Simulation summary

isolated neutral K–Bi diatomic system, lowest potential curve found, separated-atom asymptote set to zero by scalar-relativistic PBE0 (remark: not checked against measurements; lacks spin-orbit coupling, which matters here) => E_int at R = 1.1 Å 136.2 eV, E_int at R = 1.2 Å 94.01 eV, E_int at R = 1.3 Å 65.18 eV, E_int at R = 1.4 Å 45.27 eV, E_int at R = 1.5 Å 31.49 eV, E_int at R = 1.6 Å 21.96 eV
clean (110) facet of Mo, reaction MoO2Cl2 → MoOCl2* + O* at a full inhibitor layer of methanesulfonic acid (bound by MeSO3H → CH3SO3* + ½ H2; 5.9 per nm²), surface cell area 1.54 nm², p = 10 Pa by transition-state theory on r²SCAN+rVV10 (remark: not checked against measurements; an inhibitor lifts off the surface, over an unknown barrier; from a constrained structure, not a true saddle; includes a rearrangement of the surface; the inhibitors move aside, over an unknown barrier; the top may be a constrained point on the way into the layer; with estimated vibrations) => Arrhenius activation energy for reaction from the adsorbed state (400 °C) 1.34 eV, log10 of the first-order pre-exponential factor for reaction of the adsorbed species in s⁻¹ at 400 °C 13.6, log10 of the rate constant from the adsorbed state in s⁻¹ at 400 °C 3.5, log10(k_−1/s⁻¹) for the reverse step at 400 °C 2.8, log10 of the forward rate per site in s⁻¹ at 400 °C, ignoring the reverse reaction -4.1
La-doped polar orthorhombic (Pca2_1) Hf0.5Zr0.5O2 with La on 6.25% of cation sites, compensating vacancies on 1.56% and uncompensated vacancies on 3.12% of the O sites, zero external stress, one Hf15Zr15La2O61 SQS supercell, one domain, index 1 for the long axis and 3 for the polar axis, pointing along P relative to fluorite by HSE06 hybrid DFT (remark: not checked against measurements) => C11 329 GPa, C22 367 GPa, C33 358 GPa, C23 121 GPa, C13 99 GPa, C12 129 GPa
organosilicate glass (SiCOH) with 25% of its bridges as Si-CH2-Si (Si32C16O48H32 model), one NO molecule, at one cell's bottleneck, in a ring of 8 Si, 2 C and 6 O atoms, centred 1.35 Å from the nearest atom of the undisturbed glass, closest contact O to H 2.33 Å, at the transition state by r²SCAN+rVV10 (remark: the glass is a bond-switching model; the search can miss sites where the gas takes an electron or reacts) => harmonic vibrational frequency of the guest's highest mode with the glass atoms frozen 1940 cm-1, rigid-host harmonic frequency ω of guest mode 2 (in descending order of frequency) 280 cm-1, harmonic vibrational frequency of the guest's 3rd highest mode with the glass atoms frozen 210 cm-1, harmonic wavenumber ν̃ of the 4th highest guest mode in a rigid glass matrix 160 cm-1, harmonic wavenumber ν̃ of the 5th highest guest mode in a rigid glass matrix 110 cm-1